Computed values

With DFT-r2SCAN, we obtain for CaMg2Sb2O8 [P-3, trigonal] a calculated band gap of 2.94 eV.